Calculated properties

Calculations on a sheet of 2H-SnS2 [P-3m1] (4 layers) with PBE+D3 yield an ionization potential of 6.82 eV. Measurements on SnS2 (P-3m1) find an ionisation energy of 6.44 eV (single crystal, 300 K, slight surface contamination, possible band bending, XPS). Calculations on a (100)-oriented film of ordered Hf0.5Ti0.5Si (thickness ≈ 7 Å, indices referred to the ordered cell, Ta substituted for the outermost Ti) with PBEsol yield a work function of 4.01 eV. Calculations on ordered Hf0.5Ti0.5Si2 [Pm, No. 6] with PBEsol yield a DOS within ~0.4 eV of EF of 0.270 states/eV per atom. With BLYP, we obtain for a (110) slab of rock-salt CdO (6.6 Å thick film) (remark: doubtful: it includes the strain energy of another functional's geometry) a surface energy per unit area of 0.88 J m⁻². As measured, CdO (Fm-3m) has a mean surface energy of 0.5 J/m² (rough surface enthalpy from heat of dissolution of powder, heat of solution calorimetry).